DFT results

1. strontium carbodiimide (SrCN2) (R-3m): AM05 (remark: without LO-TO splitting) top zone-centre optical mode 710 cm^-1